Ti<sub>6</sub>InBi intermetallic (Pm-3) was studied in r²SCAN, where its energy of formation equals -0.19 eV per atom.
RbK₂NaCl₄ (Cmcm) was studied in r²SCAN+rVV10, where its energy of formation equals -2.19 eV per atom.